We ran LAK on r2SCAN geometries on an O atom (bonded to 2 Ga and 1 Zn; to 2 Ga and 2 Zn without the defect; 1.96 Å from the defect) at interstitial H (charge +1; as a hydroxyl; nearest metals Ga at 2.4 Å, Zn at 2.5 Å, In at 2.5 Å, Zn at 2.7 Å and In at 2.7 Å) in amorphous In-Ga-Zn-O (In:Ga:Zn = 4:2:3) (remark: such values missed their lab check; a learned potential made the glass) and found that its ¹⁷O quadrupolar coupling constant C_Q is 3.48 MHz.